W6MoRh in Cmmm, no. 65 by HISS => volume 15 Å³ per atom
copper selenophosphate (Cu3PSe4) in I-42m, no. 121 by LDA+U (remark: doubtful) => mean electronic relative permittivity 11.09, long-wavelength refractive index (mean over directions) 3.330
Cs4Sn3PbSb4 in P3m1, no. 156, (10-10)-plane biaxial strain: -2.4%, cell clamped out of plane by SevenNet-0 (machine-learned potential) (remark: without LO-TO splitting) => top optical phonon 136 cm⁻¹
LaOsH6 in R-3m, no. 166 by DFT-HSE06 => net moment 0.1 μB per atom
RbK2I3 in P-3m1, no. 164 by r2SCANh => calculated band gap 5.0 eV
VMn2 in I4/mmm, no. 139 by DFT-HSE06 => elastic Debye temperature 656.0 K
SnSi5C6 in Pmm2 by GLLB-SC => mean electron mass 0.30 electron masses
ordered NaCd0.5Zn1.5Al0.5Ga0.5S4 in P1, no. 1, in the unit cell of Ag2CdZn3AlGaS8 by DFT-PBEsol => static permittivity 8
Mg5ZnS2Te4 in Cm, no. 8 by PET-OMat-S+D3(BJ) (machine-learned potential) => transverse speed of sound in a polycrystal 1.997 km/s, elastic Debye temperature 219.5 K
LiInP in P-3m1, no. 164 by DFT-HSE06 => calculated smallest direct gap 1.304 eV, hole mass (harmonic mean over directions) 0.224 m_e
LaAuPb in P63mc by PET-OMAD-S (machine-learned potential) => shear modulus (Hill average) 25.63 GPa, Young's modulus (Hill average) 67.51 GPa, elastic constant C11 107.2 GPa, elastic constant C12 72.41 GPa, elastic constant C13 39.25 GPa, elastic constant C33 68.59 GPa
ScInZr2B4 in Cmmm by DFT-PBEsol (remark: without LO-TO splitting) => top optical phonon 514 cm⁻¹
InGa4N2As3 in R3m, no. 160 by DFT-r2SCAN => lowest optical phonon at the zone centre (negative if imaginary) 36.96 cm⁻¹
NiTi in P21/m, -2% uniaxial strain along [100] by TASK => density of states within about 0.2 eV of the Fermi level 0.419 states/eV per atom, mean Fermi velocity 2.930 10⁵ m/s
Si2Ge3C in Imm2, +1% biaxial strain in the (001) plane, other dimensions held by GFN1-xTB (tight binding) (remark: without LO-TO splitting) => top optical phonon 480 cm⁻¹
InAl3Ga2N6 in Cm, +3% biaxial strain in the (001) plane by DFT-r2SCAN => lattice constant a 5.716 Å, lattice constant b 9.888 Å, lattice constant c 5.076 Å, density 4.853 g/cm³, mean distance to the nearest neighbour 1.940 Å, shortest distance from In to its first shell of neighbours 2.179 Å
ordered Hg0.75Zn0.25Te in Pm, no. 6, -1.2% [100] uniaxial strain by DFT-HSE06 => calculated smallest direct gap 0.448 eV
HgBiOS in C2 by DFT-r2SCAN (remark: without LO-TO splitting) => top optical phonon 487 cm⁻¹
ordered Zn0.25Hg0.75S0.75Se0.25 in R3m, no. 160 by DFT-r2SCAN (remark: without LO-TO splitting) => top optical phonon 312 cm⁻¹
NbRh in P21/m by DFT-r2SCAN => density of states within about 0.2 eV of the Fermi level 0.692 states/eV per atom, mean Fermi velocity 4.816 10⁵ m/s, Drude plasma energy (mean over directions) 5.715 eV, resistivity times mean free path, ρλ (mean over directions) 8.647 10⁻¹⁶ Ω m²
HfTiNbGe in P4mm, no. 99 by DFT-PBEsol => energy of formation -0.4 eV per atom
In2Ga2Al2Sb5As in P1, no. 1 by DFT-HSE06 => volume 30 Å³ per atom
MnWB4 in Immm by DFT-PBEsol => volume 8 Å³ per atom
Cd6S5Te in P3m1 by DFT-PBEsol (remark: without LO-TO splitting) => top optical phonon 292 cm⁻¹
ordered K0.5Rb1.5PtH2 in P-4m2, no. 115, -2.4% [100] uniaxial strain by DFT-r2SCAN => energy relative to the unstrained cell 1.344 meV/atom, uniaxial stress, positive in tension -0.687 GPa
Ta2CrTiMn2 in C2/m, no. 12 by DFT-r2SCAN (remark: doubtful) => volume 15 Å³ per atom
ordered Y2NBr1.5Cl1.5 in Cm, no. 8 by DFT-PBEsol => mean electron mass 1.37 electron masses
TiVGe in P4/nmm, no. 129 by DFT-HSE06 => density of states within about 0.2 eV of the Fermi level 0.445 states/eV per atom
ZrIrPtZn in I-4m2, no. 119 by DFT-PBEsol => resistivity times mean free path, ρλ (mean over directions) 12.69 10⁻¹⁶ Ω m², resistivity times mean free path, ρλ (in the basal plane) 29.43 10⁻¹⁶ Ω m², resistivity times mean free path, ρλ (along c) 5.933 10⁻¹⁶ Ω m², Poisson's ratio (Hill average) 0.339, longitudinal speed of sound in a polycrystal 4.665 km/s, transverse speed of sound in a polycrystal 2.300 km/s
In3GaSb4 in I-42m by PET-OMat-S (machine-learned potential) => shear modulus (Hill average) 18.90 GPa, Young's modulus (Hill average) 48.43 GPa, elastic constant C11 52.95 GPa, elastic constant C12 28.65 GPa, elastic constant C13 29.07 GPa, elastic constant C33 52.43 GPa
BeO in I4/m, +3% biaxial strain in the (001) plane by DFT-HSE06 => calculated band gap 7.9 eV [measured: unstrained BeO (P63mc): band gap = 10.6 eV]
La2AgF8 in C2/m, no. 12 by DFT-r2SCAN => lowest optical phonon at the zone centre (negative if imaginary) 40.45 cm⁻¹